Simulation summary

Within PET-MAD-S 1.6+D3(BJ) (machine-learned potential), an isolated sheet of ordered BiBr$_{0.5}$ClI$_{1.5}$ is found to have an enthalpy of mixing from the two-dimensional end members Bi$_2$Br$_3$I$_3$ and Bi$_2$Cl$_3$I$_3$ of the same structure type of 0.191 meV per atom.